Computed values

Y2Ga3Al in Fmmm | DFT (r2SCAN) | nearest neighbours (Ga–Ga) 2.42 Å | nearest neighbours (Ga–Al) 2.43 Å | nearest neighbours (Y–Ga) 3.17 Å | nearest neighbours (Y–Al) 3.19 Å
orthorhombic YbAsS in No. 62 | DFT (r2SCAN) | plasma frequency 0.95 eV | rms Fermi velocity 0.69 ×10⁵ m/s | resistivity times mean free path 48.6 ×10⁻¹⁶ Ω m² | lowest plasma frequency 0.28 eV | highest plasma frequency 1.39 eV | resistivity times mean free path along best axis 26.4 ×10⁻¹⁶ Ω m²
HgAl2S4 in I-4 | r2SCAN + SOC | valence spin splitting 16 meV | conduction spin splitting 0.00 meV
tetragonal Al$_2$Ni$_9$Nb in No. 123 | DFT (r2SCAN) | volume 11.3 Å³/atom
trigonal CrPdLaO$_6$ in No. 163 | r2SCAN shifted to the HSE06 gap | refractive index at 589 nm (across c) 3.28 | refractive index at 589 nm (along c) 3.00
Ti4CuGaC2 in P-6m2 | DFT (r2SCAN) | permittivity at 633 nm (ε1) 5.3 | permittivity at 633 nm (ε2) 14
triclinic AgS$_3$Br in No. 2 | r2SCAN+rVV10 | electron mass (at 19° from [110]) 0.55 m_e | electron mass (at 20° from [1−10]) 0.77 m_e
rhombohedral Fe$_2$BiCaO$_6$ in No. 146 | r2SCAN+U | log moment slope with log volume 0.20 | hydrostatic bulk modulus 136 GPa